crystal  system  method  remark  E_vac(modified) − E_vac(unmodified), each relative to the potential deep in the slab [eV]
aminated m-HfO2(001) (3.8 μ-NH2/nm², 3.8 μ-OH/nm²) + 3.8 adsorbed HCl/nm²  1.05 nm² cell  RPBE//r2SCAN+rVV10  a rebuilt layer, which a real surface needn't reach; the starting surface has a lower form  -0.02
bare anatase TiO2(101) after chlorine-for-oxygen substitution (1.7 O nm⁻² replaced, Cl:O exchange ratio 2:1)  1.16 nm² cell  HSE06//r2SCAN+rVV10  -  0.88
hydroxylated monoclinic ZrO2(-111) with 4.5×10¹⁴ bridging OH/cm², after adsorbing 1.5×10¹⁴ HCl/cm²  1.33 nm² cell  r2SCAN+rVV10  a rebuilt layer, which a real surface needn't reach  0.48
(111) surface of cubic bixbyite In2O3, initially clean, following adsorption of 5.1 HBr nm⁻²  1.78 nm² cell  r2SCAN+rVV10  a rebuilt layer, which a real surface needn't reach  1.18
OH-terminated α-quartz SiO2(0001) (9.7 geminal OH per nm²) after uptake of 1.4 HF per nm²  1.44 nm² cell  rev-vdW-DF2//r2SCAN+rVV10  -  -0.34
reconstruction of the clean β-phase Ga2O3 (010) face, decorated with 10.2 hydrogen adatoms per nm²  1.37 nm² cell  HSE06//r2SCAN+rVV10  a rebuilt layer, which a real surface needn't reach  -1.60
(10-10) face of β-Si3N4, initially adsorbate-free, following HF uptake of 3.0 molecules/nm²  1.32 nm² cell  HSE06//r2SCAN+rVV10  a rebuilt layer, which a real surface needn't reach  -0.26
AlN(10-10), with one OH on each top Al and one H on each top N, after replacing 6.5 OH per nm² by F  0.93 nm² cell  HSE06//r2SCAN+rVV10  the starting surface has a lower form  1.64
originally adsorbate-free amorphous InGaZnO4 following an uptake of 1.7 HF per nm²  1.16 nm² cell  rev-vdW-DF2//r2SCAN+rVV10  a rebuilt layer, which a real surface needn't reach; one patch of a glass that a learned potential made  -0.47
Si(100) 2×1 with each dimer OH-capped on one atom and H-capped on the other, the OH-capped atoms all on the same side of the row, and 0.8 Cl per nm² substituted for OH  1.18 nm² cell  r2SCAN+rVV10  this method missed its lab check on level shifts  0.39
initially bare Si0.5Ge0.5(100), with buckled dimers (p(2×2)), after adsorbing 6.5 HF per nm²  1.23 nm² cell  r2SCAN+rVV10  a rebuilt layer, which a real surface needn't reach; one random arrangement of the alloy; this method missed its lab check on level shifts  0.54
(0001) surface of GaN, three quarters of its topmost gallium atoms capped by OH and the remainder by H2O, after exchanging 1.0 OH per square nanometer for fluorine  1.05 nm² cell  HSE06//r2SCAN+rVV10  the polar slab has an unscreened field; the starting surface has a lower form  0.17